DFT results

BaMg3GeN4 (space group No. 8) by DFT-HSE06 => minimum vertical separation between the two lowest conduction bands near the CBM (HSE06, up to 5 eV) 0.85 eV
lanthanum stannate (space group No. 227) by DFT-HSE06 => minimum vertical separation between the two lowest conduction bands near the CBM (HSE06, up to 5 eV) 1.78 eV
Bi3GaO6 (space group Cmc21) by DFT-HSE06 => minimum vertical separation between the two lowest conduction bands near the CBM (HSE06, up to 5 eV) 0.31 eV
strontium palladium oxide Sr2PdO3 (space group No. 71) by DFT-HSE06 => minimum vertical separation between the two lowest conduction bands near the CBM (HSE06, up to 5 eV) 2.57 eV
La2Zr2O7 (space group Fd-3m) by DFT-HSE06 => minimum vertical separation between the two lowest conduction bands near the CBM (HSE06, up to 5 eV) 0.67 eV
barium lanthanum oxide Ba3La4O9 (space group No. 146) by DFT-HSE06 => minimum vertical separation between the two lowest conduction bands near the CBM (HSE06, up to 5 eV) 1.06 eV
CaGa4O7 (space group C2/c) by DFT-HSE06 => minimum vertical separation between the two lowest conduction bands near the CBM (HSE06, up to 5 eV) 2.84 eV
ZnInAsTe (space group No. 160), carriers: electrons by DFT-HSE06 => minimum vertical separation between the two lowest conduction bands near the CBM (HSE06, up to 5 eV) 1.47 eV
gallium nitride by DFT-HSE06 => minimum vertical separation between the two lowest conduction bands near the CBM (HSE06, up to 5 eV) 2.40 eV
bismuth niobium oxide Bi3NbO7 (space group No. 20) by DFT-HSE06 => minimum vertical separation between the two lowest conduction bands near the CBM (HSE06, up to 5 eV) 0.17 eV
Cd2In2O5 (space group R3m) by DFT-HSE06 => minimum vertical separation between the two lowest conduction bands near the CBM (HSE06, up to 5 eV) 1.98 eV
yttrium indium oxide Y3InO6 (space group No. 206), carriers: electrons by DFT-HSE06 => minimum vertical separation between the two lowest conduction bands near the CBM (HSE06, up to 5 eV) 2.32 eV